First-principles data

| Compound | System | Theory | Remark | ¹¹⁵In quadrupolar coupling constant C_Q [MHz] |
|---|---|---|---|---|
| amorphous InGaZnO4 | In atom (bonded to 5 O; 3.80 Å from the defect) at an O vacancy holding two H (charge +2; as one H on metal and a hydroxyl; the missing O was bonded to 1 In, 1 Ga and 1 Zn; nearest metals Ga at 1.8 Å, In at 2.4 Å, Zn at 2.5 Å, Zn at 3.0 Å and Ga at 3.6 Å) | HSE06 on r2SCAN geometries | such values missed their lab check, which had only other elements; a learned potential made the glass | 178 |